First-principles data

When Ag₃NO₃S (No. 161) is calculated with HLE17, the theoretical energy band gap is 2.11 eV. We ran rVV10 on ordered Hf₀.₅Zr₀.₅S₂ (No. 10) (-3% uniaxial strain along [010]) and found that its lowest zone-center optical phonon frequency (negative if imaginary) is 20.66 cm^-1. When MgZn₂In₂Se₆ (No. 1) (+1% biaxial strain in the (100) plane) is calculated with HSE06, the cell parameter a is 7.109 angstrom, the b lattice parameter is 7.194 angstrom, the unit-cell parameter c is 7.910 angstrom, the density is 4.777 g/cm³, the mean nearest-neighbor separation is 2.506 angstrom and the min. Zn–1NN distance is 2.397 angstrom. When Zr₂NiAl (No. 25) is calculated with r²SCAN, the volume per atom is 18.0 Å³/atom. We ran r²SCAN on Zr₂PdZn₃In₂ (No. 115) and found that its E_f is -0.29 eV atom⁻¹. We ran HSE06 on VPd₂Au (No. 123) (-0.75% uniaxial strain along [100]) and found that its theoretical energy band gap is 0.00 eV. When PdCuAsO (No. 129) is calculated with HSE06 (remark: without LO-TO splitting), the ω_max(Γ) is 516 cm^-1. We ran HSE06 on Ta4Nb4MnFe (Cmmm) (+0.8% uniaxial strain along [010]) and found that its volume per atom is 16.4 Å³/atom.